According to transition-state theory on r2SCAN+rVV10, the etch step (*Si)2(*SiH)SiH + CF2(g) → (*Si)2SiH-CF2-*SiH (CF2 inserting into the Si-Si dimer bond) on (2×1) Si(100) with H on every dimer atom, one each (1.18 nm² cell) (remark: this method missed its lab check on barriers) has a lg(r/s⁻¹) per free surface site at 25 °C, starting from the gas at a pressure of 1 Torr of -3.6, a lg(r/s⁻¹) per free surface site at 250 °C, starting from the gas at a pressure of 1 Torr of -1.5, a lg(r/s⁻¹) per free surface site at 600 °C, starting from the gas at a pressure of 1 Torr of -0.2, a log10 k (k in s⁻¹) at 25 °C, starting from the adsorbed state of 4.0 and a log10 k (k in s⁻¹) at 250 °C, starting from the adsorbed state of 7.0.

At the transition-state theory on r2SCAN+rVV10 level, the etch step (*O)SiF3 + H2O(g) → *OH + SiF3(OH)(g) (H2O breaking the last Si-O back bond; once the site has reacted with 1 HF) on α-quartz SiO2(0001) with 9.7 OH per nm², all in geminal Si(OH)2 pairs (1.44 nm² cell) (remark: this method missed its lab check on barriers) shows a lg(r/s⁻¹) per free surface site at 25 °C, starting from the gas at a pressure of 1 Torr of -11.5, a lg(r/s⁻¹) per free surface site at 250 °C, starting from the gas at a pressure of 1 Torr of -6.2, a lg(r/s⁻¹) per free surface site at 600 °C, starting from the gas at a pressure of 1 Torr of -3.2, a log10 k (k in s⁻¹) at 25 °C, starting from the adsorbed state of -7.2, a log10 k (k in s⁻¹) at 250 °C, starting from the adsorbed state of 1.5 and a log10 k (k in s⁻¹) at 600 °C, starting from the adsorbed state of 6.1.

At the transition-state theory on HSE06-D3(BJ)//r2SCAN+rVV10 level, the reaction GeH4(g) → GeH3* + H* (dissociative adsorption) at the two atoms of one dimer (bare Ge and bare Ge) on otherwise H-covered Ge(001)-2×1 (2.56 nm² cell) (remark: r2SCAN+rVV10 missed its lab check on barriers) shows a log rate (base 10, s⁻¹ per free site) with the gas at 1 Torr as the initial state, at 300 °C of 1.1, a log rate (base 10, s⁻¹ per free site) with the gas at 1 Torr as the initial state, at 400 °C of 1.4, a log rate (base 10, s⁻¹ per free site) with the gas at 1 Torr as the initial state, at 500 °C of 1.6, a log10 k (s⁻¹) for barrier crossing from the adsorbed state, 300 °C of 6.8, a log10 k (s⁻¹) for barrier crossing from the adsorbed state, 400 °C of 7.6 and a log10 k (s⁻¹) for barrier crossing from the adsorbed state, 500 °C of 8.3.

At the transition-state theory on rev-vdW-DF2//r2SCAN+rVV10 level, the etch step Cl2(g) → Cl (on 1 Mg) + Cl (on 1 O) (Cl2 breaking its Cl-Cl bond) on bare (100)-oriented MgO substrate (1.41 nm² cell) (remark: not checked against measurements; a lower path may exist) shows a log10 of the rate of passage through the TS in s⁻¹ per free site from the gas-phase reactant at 1 Torr and 250 °C of 0.0, a log10 of the rate of passage through the TS in s⁻¹ per free site from the gas-phase reactant at 1 Torr and 600 °C of 1.1, a log₁₀ of the surface reaction rate constant k (s⁻¹) from the adsorbed state at 25 °C of -3.0, a log₁₀ of the surface reaction rate constant k (s⁻¹) from the adsorbed state at 250 °C of 3.7 and a log₁₀ of the surface reaction rate constant k (s⁻¹) from the adsorbed state at 600 °C of 7.2.

At the transition-state theory on r2SCAN+rVV10 level, the reaction SiHCl3(g) → SiCl3* + H* (dissociative adsorption; SiCl3 goes to the Si atom and H to the Ge atom) at the two atoms of one dimer (bare Si and bare Ge) on H-terminated Si(001)-(2×1) except at the reaction site (2.36 nm² cell) (remark: this method missed its lab check on barriers) shows a log rate (base 10, s⁻¹ per free site) with the gas at 1 Torr as the initial state, at 400 °C of -1.0, a log rate (base 10, s⁻¹ per free site) with the gas at 1 Torr as the initial state, at 600 °C of -0.4, a log rate (base 10, s⁻¹ per free site) with the gas at 1 Torr as the initial state, at 800 °C of 0.0, a log rate (base 10, s⁻¹ per free site) with the gas at 1 Torr as the initial state, at 1000 °C of 0.3, a log10 k (s⁻¹) for barrier crossing from the adsorbed state, 400 °C of 7.4 and a log10 k (s⁻¹) for barrier crossing from the adsorbed state, 600 °C of 8.4.